formula, case, functional, remark, result
dissociation of adsorbed BF2 into adsorbed BF and F on Pt(111), -, harmonic transition-state theory on optB88-vdW//rev-vdW-DF2, the same calculation in rev-vdW-DF2 missed its lab check on barriers, "log10(k1/s⁻¹), forward step, T = 200 °C -2.4; log10(k1/s⁻¹), forward step, T = 300 °C 0.2; log10(k1/s⁻¹), forward step, T = 400 °C 2.0; base-10 logarithm of the per-site reverse rate constant in s⁻¹ at 300 °C and unit coverages 10.6"
the reaction Al(CH3)2Cl* → Al(CH3)2* + Cl* on Al-terminated RuAl(100) precovered with 16.7 O per nm², 1.07 nm² cell, harmonic transition-state theory on r2SCAN+rVV10//rev-vdW-DF2, "the same calculation in rev-vdW-DF2 missed its lab check on clean surfaces' barriers; the surface itself rearranges; the layer rearranges into a lower form than its reference; it may split as it lands; the layer has a lower arrangement that the search missed; counts from the reactant's rearranged layer; may be too fast, as any rise to the separated fragments isn't counted", "log10(k1/s⁻¹), forward step, T = 200 °C 9.8; log10(k1/s⁻¹), forward step, T = 300 °C 10.3; log10(k1/s⁻¹), forward step, T = 400 °C 10.7"
SiCl4* → SiCl3* + Cl* on the Si-terminated C54 TiSi2(111) surface with 10.3 Cl/nm² preadsorbed, 1.36 nm² cell, harmonic transition-state theory on optB88-vdW//rev-vdW-DF2, "the same calculation in rev-vdW-DF2 missed its lab check on clean surfaces' barriers; the surface itself rearranges; the layer rearranges into a lower form than its reference; an adsorbed state may be short-lived; the layer has a lower arrangement that the search missed; the barrier may be too high, as the path starts above the reactants' lowest state; counts from the reactant's rearranged layer; the top may be too high, as its layer is in a higher form than the reactant's; may include a further rebuilding of the surface; the barrier may be too low, as DFT didn't follow the whole path; may be too fast, as any rise to the separated fragments isn't counted", "log10(k1/s⁻¹), forward step, T = 200 °C -10.0; log10(k1/s⁻¹), forward step, T = 300 °C -6.0; log10(k1/s⁻¹), forward step, T = 400 °C -3.1"
the reaction AlH(CH3)2* → Al(CH3)2* + H* on Al-terminated θ-CuAl2(001) precovered with 2.2 hfac per nm², "1.83 nm² cell, hfac: hexafluoroacetylacetonate", harmonic transition-state theory on optB88-vdW//rev-vdW-DF2, the same calculation in rev-vdW-DF2 missed its lab check on clean surfaces' barriers; the layer rearranges into a lower form than its reference; the layer has a lower arrangement that the search missed; counts from the reactant's rearranged layer; the search may have missed a lower arrangement of the layer, "log10(k1/s⁻¹), forward step, T = 200 °C 7.7; log10(k1/s⁻¹), forward step, T = 300 °C 8.7; log10(k1/s⁻¹), forward step, T = 400 °C 9.4; base-10 logarithm of the per-site reverse rate constant in s⁻¹ at 300 °C and unit coverages 11.1"
reaction ScCp2Cl* → Sc(cyclo[CCHCHCHCH])CpCl* + H* on Al/Sc-terminated Al3Sc(111) precovered with 15.3 Al per nm², 2.03 nm² cell, harmonic transition-state theory on RPBE//rev-vdW-DF2, "the surface itself rearranges; the layer rearranges into a higher form than its reference, and a lower one may exist; may be too fast, as any rise to the separated fragments isn't counted", "log10(k1/s⁻¹), forward step, T = 200 °C -2.2; log10(k1/s⁻¹), forward step, T = 300 °C 0.4; log10(k1/s⁻¹), forward step, T = 400 °C 2.2"
reaction chd* → cyclo[CH2CHCHCHCHCH]* + H* on Ru(0001) precovered with 1.3 dmpd per nm², "1.59 nm² cell, chd: 1,3-cyclohexadiene, dmpd: 2,4-dimethylpentadienyl", harmonic transition-state theory on RPBE//rev-vdW-DF2, "may be too fast, as any rise to the separated fragments isn't counted", "log10(k1/s⁻¹), forward step, T = 200 °C 10.8; log10(k1/s⁻¹), forward step, T = 300 °C 11.2; log10(k1/s⁻¹), forward step, T = 400 °C 11.4"
adsorbed HI splitting into H* and I* on the Mo/Si-terminated (110) facet of tetragonal MoSi2, -, harmonic transition-state theory on RPBE//rev-vdW-DF2, -, "log10(k1/s⁻¹), forward step, T = 200 °C 11.4; log10(k1/s⁻¹), forward step, T = 300 °C 11.6; log10(k1/s⁻¹), forward step, T = 400 °C 11.8; base-10 logarithm of the per-site reverse rate constant in s⁻¹ at 300 °C and unit coverages 1.6; log10 of the fraction of gas-phase collisions with the surface that lead to reaction at 300 °C -1.4"
surface reaction Co(CO)2(NO)_ads → Co(CO)2_ads + NO_ads over Co(0001), -, harmonic transition-state theory on rev-vdW-DF2, this method missed its lab check on barriers; a ligand is bound by another atom than usual, "log10(k1/s⁻¹), forward step, T = 200 °C 12.1; log10(k1/s⁻¹), forward step, T = 300 °C 12.2; log10(k1/s⁻¹), forward step, T = 400 °C 12.3"
Co(CO)3(NO)* dissociation to Co(CO)3* and NO* on the Si-terminated CoSi2(111) surface at a precoverage of 8.1 Cl nm⁻², 1.12 nm² cell, harmonic transition-state theory on r2SCAN+rVV10//rev-vdW-DF2, "the same calculation in rev-vdW-DF2 missed its lab check on clean surfaces' barriers; the surface itself rearranges; only an estimate, as no saddle converged; may be too fast, as any rise to the separated fragments isn't counted", "log10(k1/s⁻¹), forward step, T = 200 °C -11.2; log10(k1/s⁻¹), forward step, T = 300 °C -6.9; log10(k1/s⁻¹), forward step, T = 400 °C -3.9; log₁₀ of the reaction probability per gas-surface collision at 300 °C, without blocking by the layer -21.0"
reaction Al(C2H5)2* + NiCl2* → Al(C2H5)2Cl* + NiCl* on the Al-terminated Ni2Al3(10-11) surface, -, harmonic transition-state theory on rev-vdW-DF2, "this method missed its lab check on barriers; the saddle is only one stage's, and another may be higher; DFT didn't follow the whole path", base-10 logarithm of the per-site forward rate constant in s⁻¹ at 200 °C and unit coverages 7.2; base-10 logarithm of the per-site forward rate constant in s⁻¹ at 300 °C and unit coverages 8.2; base-10 logarithm of the per-site forward rate constant in s⁻¹ at 400 °C and unit coverages 9.0; base-10 logarithm of the per-site reverse rate constant in s⁻¹ at 300 °C and unit coverages 7.2
reaction Pt(CH3)3(Cp)* → Pt(CH3)3* + (Cp)* on Si-terminated PtSi(011) (axes b < a < c) precovered with 3.8 CH3 per nm², 1.58 nm² cell, harmonic transition-state theory on RPBE//rev-vdW-DF2, "the barrier may be too high, as the path starts above the reactants' lowest state; the saddle has no imaginary mode on a rigid slab; may be too fast, as any rise to the separated fragments isn't counted; further bonds break past the saddle; the reactant is unbound in this method, so this means little", "log10(k1/s⁻¹), forward step, T = 200 °C -1.6; log10(k1/s⁻¹), forward step, T = 300 °C 0.9; log10(k1/s⁻¹), forward step, T = 400 °C 2.7"
surface reaction CH3OH_ads → CH3_ads + OH_ads on Mo(110) with a Cl precoverage of 8.9 × 10¹⁴ atoms/cm², 1.12 nm² cell, harmonic transition-state theory on RPBE//rev-vdW-DF2, "the layer rearranges into a higher form than its reference, and a lower one may exist; the reactant is unbound in this method, so this means little", "log10(k1/s⁻¹), forward step, T = 200 °C -12.3; log10(k1/s⁻¹), forward step, T = 300 °C -8.2; log10(k1/s⁻¹), forward step, T = 400 °C -5.3"
*CNH → *CN + *H on NiAl(100) (Al-terminated), -, harmonic transition-state theory on RPBE//rev-vdW-DF2, -, "log10(k1/s⁻¹), forward step, T = 200 °C -1.3; log10(k1/s⁻¹), forward step, T = 300 °C 1.4; log10(k1/s⁻¹), forward step, T = 400 °C 3.2; base-10 logarithm of the per-site reverse rate constant in s⁻¹ at 300 °C and unit coverages 1.0"
the reaction HCOOH* → COOH* + H* on Rh(111) precovered with 9.9 F per nm², 1.01 nm² cell, harmonic transition-state theory on RPBE//rev-vdW-DF2, "the barrier may be too high, as the path starts above the reactants' lowest state", "log10(k1/s⁻¹), forward step, T = 200 °C -0.3; log10(k1/s⁻¹), forward step, T = 300 °C 1.9; log10(k1/s⁻¹), forward step, T = 400 °C 3.4; base-10 logarithm of the per-site reverse rate constant in s⁻¹ at 300 °C and unit coverages 5.6"
"elementary step CH4* → CH3* + H* on CoAl(110) (Al/Co termination, Al(CH3) precoverage 6.6 nm⁻²)", 0.91 nm² cell, harmonic transition-state theory on r2SCAN+rVV10//rev-vdW-DF2, "the same calculation in rev-vdW-DF2 missed its lab check on clean surfaces' barriers; the barrier may be too high, as the path starts above the reactants' lowest state; the slab's lower magnetic state isn't used", "log10(k1/s⁻¹), forward step, T = 200 °C -0.1; log10(k1/s⁻¹), forward step, T = 300 °C 1.7; log10(k1/s⁻¹), forward step, T = 400 °C 3.0; log₁₀ of the reaction probability per gas-surface collision at 300 °C, without blocking by the layer -10.0"
SiH3CH3(ads) → SiH2CH3(ads) + H(ads) on iPr-amd-precovered (1.3 nm⁻²) Co/Si-terminated CoSi(100), "1.56 nm² cell, iPr-amd: N,N'-diisopropylacetamidinate", harmonic transition-state theory on rev-vdW-DF2, this method missed its lab check on clean surfaces' barriers; it may split as it lands, "log10(k1/s⁻¹), forward step, T = 200 °C 11.5; log10(k1/s⁻¹), forward step, T = 300 °C 11.8; log10(k1/s⁻¹), forward step, T = 400 °C 12.0"
reaction Al(C2H5)3Cl* + ZrCp2Cl* → Zr(C2H5)Cp2Cl* + Al(C2H5)2Cl* on Al-terminated D023-ZrAl3(110), -, harmonic transition-state theory on optB88-vdW//rev-vdW-DF2, "the same calculation in rev-vdW-DF2 missed its lab check on barriers; the path's real top is probably higher; only an estimate, as no saddle converged", base-10 logarithm of the per-site forward rate constant in s⁻¹ at 200 °C and unit coverages 0.8; base-10 logarithm of the per-site forward rate constant in s⁻¹ at 300 °C and unit coverages 2.9; base-10 logarithm of the per-site forward rate constant in s⁻¹ at 400 °C and unit coverages 4.3; base-10 logarithm of the per-site reverse rate constant in s⁻¹ at 300 °C and unit coverages 4.9
"transfer of the cyclic CCHCHCHCH ligand from adsorbed Ni(cyclo[CCHCHCHCH])(NO) to the Ni(111) surface, giving Ni(NO)* and cyclo[CCHCHCHCH]*", -, harmonic transition-state theory on optB88-vdW//rev-vdW-DF2, "the same calculation in rev-vdW-DF2 missed its lab check on barriers; a ligand is bound by another atom than usual; an adsorbate's ring lies on the surface, and has nearly left its metal; close to its periodic image, so may depend on the cell's size", "log10(k1/s⁻¹), forward step, T = 200 °C 0.2; log10(k1/s⁻¹), forward step, T = 300 °C 2.4; log10(k1/s⁻¹), forward step, T = 400 °C 4.0"
CH3CCCCH2* → CH3CC* + CH2C* on the Al/Rh-terminated RhAl(110) surface with 15.8 preadsorbed Al atoms/nm², 1.01 nm² cell, harmonic transition-state theory on rev-vdW-DF2, "this method missed its lab check on clean surfaces' barriers; the surface itself rearranges; only an estimate, as no saddle converged", "log10(k1/s⁻¹), forward step, T = 200 °C 0.7; log10(k1/s⁻¹), forward step, T = 300 °C 2.8; log10(k1/s⁻¹), forward step, T = 400 °C 4.3; base-10 logarithm of the per-site reverse rate constant in s⁻¹ at 300 °C and unit coverages 3.2"
the reaction Ir(cod)(Cp)* → Ir(cod)* + (Cp)* on Ir(111) precovered with 1.2 (Cp) per nm², "1.61 nm² cell, cod: 1,5-cyclooctadiene", harmonic transition-state theory on r2SCAN+rVV10//rev-vdW-DF2, "the same calculation in rev-vdW-DF2 missed its lab check on clean surfaces' barriers; DFT didn't follow the whole path; may be too fast, as any rise to the separated fragments isn't counted", "log10(k1/s⁻¹), forward step, T = 200 °C 0.6; log10(k1/s⁻¹), forward step, T = 300 °C 2.6; log10(k1/s⁻¹), forward step, T = 400 °C 4.1"
reaction Ti(cyclo[CCHCHCHCH])(Cp)* → Ti(Cp)* + cyclo[CCHCHCHCH]* on Si/Ti-terminated Ti5Si3(0001), -, harmonic transition-state theory on RPBE//rev-vdW-DF2, "the program warned about an electronic state; an adsorbate's ring lies on the surface, and has nearly left its metal; the path may rise further; only an estimate, as no saddle converged", "log10(k1/s⁻¹), forward step, T = 200 °C 2.9; log10(k1/s⁻¹), forward step, T = 300 °C 4.5; log10(k1/s⁻¹), forward step, T = 400 °C 5.7"
reaction Ni(CH2CHCH2)(Cp)* → Ni(CH2CCH2)(Cp)* + H* on Si-terminated NiSi2(111) precovered with 5.2 H per nm², 1.15 nm² cell, harmonic transition-state theory on optB88-vdW//rev-vdW-DF2, "the same calculation in rev-vdW-DF2 missed its lab check on clean surfaces' barriers; the saddle is mainly another motion than the bond's breaking; may be too fast, as any rise to the separated fragments isn't counted", "log10(k1/s⁻¹), forward step, T = 200 °C 0.2; log10(k1/s⁻¹), forward step, T = 300 °C 2.4; log10(k1/s⁻¹), forward step, T = 400 °C 4.0; log₁₀ of the reaction probability per gas-surface collision at 300 °C, without blocking by the layer -1.9"
reaction Ni(CH3N(CH3)CH2CHN(CH3)CH3)Cl2* → NiCl2* + CH3N(CH3)CH2CHN(CH3)CH3* on Ni-terminated δ-Ni2Si(100) (axes b < a < c), -, harmonic transition-state theory on RPBE//rev-vdW-DF2, -, "log10(k1/s⁻¹), forward step, T = 200 °C 13.0; log10(k1/s⁻¹), forward step, T = 300 °C 13.1; log10(k1/s⁻¹), forward step, T = 400 °C 13.1; base-10 logarithm of the per-site reverse rate constant in s⁻¹ at 300 °C and unit coverages 7.3"
reaction Ir(cyclo[CCHCHCHCH])(CO)2* → Ir(CO)2* + cyclo[CCHCHCHCH]* on Si-terminated IrSi(011) (axes b < a < c), -, harmonic transition-state theory on optB88-vdW//rev-vdW-DF2, "the same calculation in rev-vdW-DF2 missed its lab check on barriers; an adsorbate's ring lies on the surface, and has nearly left its metal", "log10(k1/s⁻¹), forward step, T = 200 °C 7.0; log10(k1/s⁻¹), forward step, T = 300 °C 8.2; log10(k1/s⁻¹), forward step, T = 400 °C 9.1"